Task: estimate the r2SCAN+rVV10 result for WCl6 adsorbed on the clean m-ZrO2(-111) surface (coverage 0.75 per nm², intact) (remark: at best metastable, as a reacted form is lower in r2SCAN+rVV10; a bond of the surface opens).
Answer: shortest bond from adsorbate Cl to surface Zr 2.59 Å, shortest bond from adsorbate W to surface O 1.84 Å and largest change in W-Cl bond length on adsorption 0.336 Å

Q: What does rev-vdW-DF2 give for atomic Cl adsorbed on the clean ZrN(100) surface (coverage 0.73 per nm²) (remark: the program warned about an electronic state)?
A: The shortest bond from adsorbate Cl to surface Zr is 2.50 Å.